Computed values

We ran HSE06+D3(BJ) on Ag1 As1 Sr4 (P2/m) and found that its θD^el is 139.5 K. When H1 K1 Pd2 (Fd-3m) is calculated with PBEsol, the bulk modulus K is 71 GPa. We ran PBEsol on Al2 Mo1 Ni1 (P4mm) and found that its heat of formation is -0.2 eV atom⁻¹. We ran PBEsol on Hg7 Se6 Te1 (R3m) (at a pressure of 2 GPa) (remark: without LO-TO splitting) and found that its maximum zone-center phonon frequency (no LO-TO splitting) is 186 cm^-1. We ran r2SCAN on Hf1 Pd1 Pt1 Zn1 (I-4m2) and found that its density of states within about 0.2 eV of the Fermi energy is 0.283 states/eV per atom and its average Fermi velocity is 3.059 10⁵ m/s. When Fe3Si (Fm-3m) (-2.4% uniaxial strain along [001]) is calculated with r2SCAN, the ρ_calc is 7.305 g/cm3, the avg. NN distance rNN is 2.436 Å, the minimum distance from Si to its nearest neighbors is 2.436 Å, the maximum first-shell bond length around silicon is 2.436 Å and the avg. transverse strain εT is 1.184 %. When unstrained Fe3Si (Fm-3m) is measured, the density is 7.191 g/cm³ (single crystal, 293 K). We ran PBEsol on Ag1 Al2 Ni1 (R3m) (remark: without LO-TO splitting) and found that its maximum zone-center phonon frequency (no LO-TO splitting) is 351 cm^-1. When Be2 Li2 P1 Sb1 (P4mm) is calculated with PBEsol, the me* is 0.31 m_e. When FeAl (Cmcm) is calculated with PBEsol, the net magnetic moment μ is 0.8 μB/atom. When Cd3 Mg1 S4 (P-43m) is calculated with PBEsol, the modulus of rigidity (Hill average) is 17.38 GPa, the Young's modulus (Voigt–Reuss–Hill average) is 47.57 GPa, the elastic modulus C11 is 73.14 GPa, the elastic modulus C12 is 53.94 GPa and the elastic modulus C44 is 25.85 GPa. We ran r²SCAN+D4 on Ba2 O3 Sr1 (Immm) and found that its V/N is 20 Å3/atom. We ran HSE06 on Al1 Ba1 Ga1 Se4 (P4/nbm) and found that its calculated lowest direct bandgap is 3.158 eV. We ran PBEsol on Pb2MgSnTe4 (R-3m) and found that its heat of formation is -0.5 eV atom⁻¹. When Pd3 Pt1 W2 (Pmm2) is calculated with r2SCAN, the density of states within about 0.2 eV of the Fermi energy is 0.523 states/eV per atom. We ran LDA on Cu1 Ni1 Sc1 Zn1 (F-43m) and found that its V/N is 13 Å3/atom. When MgGeN2 (I-42d) is calculated with PBEsol, the total (electronic + ionic) dielectric constant is 9.